Ta4Mo in I4/m, (100) surface, 18.2 Å film | HSE06 (remark: doubtful: it includes the strain energy of another functional's geometry) | surface energy 3.1 J/m2
monoclinic ordered Cs0.2Rb0.8F(010) in C2/m, thickness t = 8.0 Å | r²SCAN | surface energy 0.4 J/m2
orthorhombic SrMg5In2(010) in Immm, thickness t = 8.7 Å | TM (remark: doubtful: it includes the strain energy of another functional's geometry) | surface energy 0.7 J/m2
hexagonal Y3CBi(10-10) in P63/mmc, thickness t = 5.8 Å | HSE06 (remark: doubtful: it includes the strain energy of another functional's geometry) | surface energy 0.5 J/m2
tetragonal In2SbBi(110) in I-42d, thickness t = 4.7 Å | r²SCAN | surface energy 0.3 J/m2
tetragonal CaSc4Ga5(101) in P4/mmm, thickness t = 9.9 Å | HSE06 (remark: doubtful: it includes the strain energy of another functional's geometry) | surface energy 1.3 J/m2
trigonal Rh2Ga2Ge(10-10) in P-3m1, thickness t = 14.3 Å | N12 (remark: doubtful: it includes the strain energy of another functional's geometry) | surface energy 1.6 J/m2
monoclinic C2S(001) in C2/c, thickness t = 8.9 Å | HISS (remark: doubtful: it includes the strain energy of another functional's geometry) | surface energy 0.8 J/m2
monoclinic Nb2Rh5Pt5(100) in C2/m, thickness t = 5.2 Å | r²SCAN | surface energy 2.3 J/m2
hexagonal TiAuAl(11-20) in P-6m2, thickness t = 6.5 Å | PET-OMat-S (machine-learned potential) | surface energy 1.5 J/m2
hexagonal cadmium(II) oxide(11-20) in P63/mmc, thickness t = 9.6 Å | LDA (remark: doubtful: it includes the strain energy of another functional's geometry) | surface energy 1.2 J/m2; vs measured: CdO (Fm-3m): mean surface energy = 0.5 J/m² (rough surface enthalpy from heat of dissolution of powder, heat of solution calorimetry)
wolframite-type MgWO4 in P2/c, (001) surface, 9.9 Å film | LDA (remark: doubtful: it includes the strain energy of another functional's geometry) | surface energy 1.4 J/m2